Q: What does LDA give for tantalum molybdenum selenide (TaMoSe₄) (No. 8) (remark: doubtful: it includes the strain energy of another functional's geometry)?
A: The energy of formation is -0.77 eV/atom.